| Compound | Space group | Method | Ratio of coherence conductivity κ_c to total lattice thermal conductivity κ_L at 300 K (BTE with the r2SCAN functional) [%] | κ_L,max/κ_L,min at 300 K (r2SCAN, BTE) | Lowest principal lattice thermal conductivity at 300 K from the phonon Boltzmann equation with r2SCAN force constants [W/(m K)] | Mean fractional phonon linewidth at T = 300 K from r²SCAN Boltzmann transport calculations [%] | Tr(κ_L)/3 at 300 K from DFT (r2SCAN) and the Boltzmann transport equation [W/(m K)] |
|---|---|---|---|---|---|---|---|
| Ga2Te5 | Pnnm, No. 58 | Boltzmann equation in r2SCAN+rVV10 | 2.87 | 3.07 | 1.60 | 1.52 | 2.88 |